compound; symmetry; system; functional; remark; result; measured
tetragonal Al4N2AsSb; P-4m2; -; PBEsol; doubtful; "reflectivity at 589 nm 22.98 %; index of refraction at 589 nm 1.445"; -
Zr8Co4SnSb3; Cm; -; r2SCAN; -; formation energy per atom -0.53 eV per atom; -
orthorhombic Cu2BiSbS2Cl4; Amm2; -; r2SCAN; -; median of the optical transition energies 4.767 eV; -
tetragonal SnHg3Se4; I-42m; -; PBEsol; -; formation energy per atom -0.16 eV per atom; -
AlB2-type MnB2; P6/mmm; -; r2SCAN; not the ground state; "D_calc 5.344 g/cm^3; ⟨dNN⟩ 1.920 Å; a-axis lattice constant 2.987 Å; cell length c 3.078 Å; Mn-site bond length averaged over the 12 nearest neighbours 2.312 Å"; density 5.34 g/cm³ (hexagonal, theoretical density from lattice), a = 3.009, c = 3.039 Å
Cu2TeI6; R-3; -; TASK; -; me* 2.05 m0; -
Ag2ZnBr2I2; P1; -; r²SCAN+SOC; -; me* 0.27 m0; -
orthorhombic C4H6N2S2Sn; Pmmn; at 1 GPa; HSE06+D3; -; "distance from S to its farthest first-shell neighbor 1.593 Å; relative change in volume ΔV/V0 -7.444 %"; -
tetragonal Hf8Zn; I4/mmm; at 2 GPa; PBEsol; -; mean atomic volume 20.2 Å³/atom; -
rhombohedral Mn2Co4AlSi; R-3m; -; PET-OMat-S (machine-learned potential); -; formation energy per atom -0.43 eV per atom; -
Ba2PtCu; R3m; -0.75% biaxial strain in the (0001) plane; r2SCAN; -; "a-axis lattice constant 4.463 Å; cell length c 25.43 Å; D_calc 6.057 g/cm^3; ⟨dNN⟩ 2.928 Å; shortest Pt–X distance (X in the first shell) 2.577 Å; distance from Pt to its farthest first-shell neighbor 2.577 Å"; -
triclinic Mg2MnN3; P-1; uniaxial strain ∥ [001]: -3%; PBEsol; -; net spin moment 0.00 μB/atom; -
cubic NaZnPbSb; F-43m; -; vdW-DF3-opt2; -; formation energy per atom -0.04 eV per atom; -
orthorhombic CuPtNi2Al2; Amm2; uniaxial strain ∥ [001]: -1.6%; EAM (force field); -; "energy relative to the unstrained structure 0.685 meV atom⁻¹; longitudinal stress in uniaxial tension (+) or compression (−) -0.985 GPa"; -
orthorhombic Hf2MnNi2; Immm; -; MACE-MPA-0 (machine-learned potential); -; formation energy per atom -0.35 eV per atom; -
monoclinic RbLiH2Br2Cl2; C2; C2-ordered, unlike-pair fraction 22%; PET-MAD-S 1.6 (machine-learned potential); -; mean atomic volume 25.4 Å³/atom; -